Calculated properties

At the r2SCAN+rVV10 level, C₂H₈N₄O₃ (P2₁/c, No. 14) shows a mean Bader atomic volume of carbon of 4.0 Å^3, a mean Bader atomic volume of hydrogen of 2.3 Å^3, a mean Bader atomic volume of oxygen of 17.6 Å^3 and a mean Bader atomic volume of nitrogen of 14.9 Å^3.
At the r2SCAN level, Ti₆Co₂Pd (Immm, No. 71) shows an average volume per atom of 15.4 Å³/atom.